Calculated properties

At the HSE06 level, O vacancy with added S near the amorphous Al2O3/amorphous In3GaZn2O8 interface (0.4 angstroms inside the In3GaZn2O8 (amorphous) from interface 1) (remark: one site in one model; the passivant doesn't stay bonded at the defect; this method missed its lab check) shows an isotropic hyperfine coupling constant A_iso of the 33S nucleus with the most spin density, charge state +3 of 17.4 MHz.

At the HSE06 level, V_O–S complex near the a-SiO2/a-InGaZnO4 interface, model 2 (1.2 angstroms inside the InGaZnO4 (amorphous) from interface 1) (remark: one site in one model; this method missed its lab check) shows an isotropic hyperfine coupling constant A_iso of the 33S nucleus with the most spin density, charge state +1 of 79.0 MHz.

At the HSE06 level, O vacancy with added S near the amorphous Al2O3/amorphous InGaZnO4 interface (0.2 angstroms inside the InGaZnO4 (amorphous) from interface 1) (remark: one site in one model; this method missed its lab check) shows an isotropic hyperfine coupling constant A_iso of the 33S nucleus with the most spin density, charge state +3 of 21.5 MHz.

According to HSE06, an N dangling bond (backed by two Si) with S in place of the N near the interface of SiO2 on Si3N4 (6.0 angstroms inside the Si3N4 (amorphous) from interface 2) (remark: one site in one model; this method missed its lab check) has an isotropic hyperfine coupling constant A_iso of the 33S nucleus with the most spin density, charge state +1 of 139.6 MHz.